First-principles data

formula  space group  system  functional  remark  midgap formation energy [eV]
AgLaSrSe2S  Cmcm  H_i, in the growth that favours it most  r2SCAN+rVV10 with HSE06 band edges  -  1.82
orthorhombic VBiO4  -  Ni_V, in the growth that favours it most  r2SCAN with HSE06 band edges  further charges may be stable  1.67